{"formula": "La2BaO4", "sg": "Fd-3m, cubic", "case": "La-site Nd, substitution level 1/8", "xc": "MACE-MPA-0 (machine-learned potential)", "substitution energy E_sub [eV]": 0.3}
{"formula": "FrAlPo2", "sg": "C2/c", "case": "(001) surface, 12.3 Å film", "xc": "HSE06 hybrid DFT", "electron affinity (EA) [eV]": 2.7}
{"formula": "Ni3Ca2P4", "sg": "P-4m2, tetragonal", "case": "neutral P vacancy (3-fold site), pure-element reservoirs, 36-atom supercell", "xc": "DFT (PBEsol)", "defect formation enthalpy ΔHf [eV]": 2.2}
{"formula": "Ti3As", "sg": "I-4, tetragonal", "case": "As-site Ge, Ge doping level: 12.5%", "xc": "DFT (PBEsol)", "electronic DOS in a window of about ±0.4 eV centered on the Fermi energy [states/eV per atom]": 0.924}
{"formula": "Ta2MoGe2Si4", "sg": "C2", "xc": "DFT (PBEsol)", "volume per atom [A^3/atom]": 14}
{"formula": "Ir2La5", "sg": "C2/c, monoclinic", "case": "(001) surface plane, d_slab = 7.3 Å", "xc": "r2SCAN meta-GGA", "nearest-neighbor distance averaged over all atoms [Å]": 2.768, "distance between the top and bottom atomic planes of the slab [Å]": 5.878, "shortest interatomic distance [Å]": 2.688}
{"formula": "GaPtCa", "sg": "P-6m2, hexagonal", "case": "(11-20) surface plane, d_slab = 10.7 Å", "xc": "r2SCAN meta-GGA", "E_surf [J/m^2]": 1.1}
{"formula": "Ni3La3Ge2", "sg": "Cmcm, orthorhombic", "case": "(010) surface plane, d_slab = 10.3 Å", "xc": "r2SCAN meta-GGA", "E_surf [J/m^2]": 0.9}
{"formula": "TiIrGe", "sg": "Pnma", "case": "(001) surface, 7.3 Å film", "xc": "SevenNet-l3i5 (machine-learned potential)", "E_surf [J/m^2]": 1.5}
{"formula": "InAlW2O8", "sg": "Cm, monoclinic", "xc": "revTPSS", "theoretical band gap [eV]": 0.9}
{"formula": "TiNbGe", "sg": "P4/nmm", "case": "Mn substituting for Ti, 1 in 8", "xc": "DFT (PBEsol)", "electronic DOS in a window of about ±0.4 eV centered on the Fermi energy [states/eV per atom]": 0.657}
{"formula": "SnCu2Te3", "sg": "Imm2, orthorhombic", "xc": "DFT (PBEsol)", "electronic DOS in a window of about ±0.2 eV centered on the Fermi energy [states/eV per atom]": 0.152}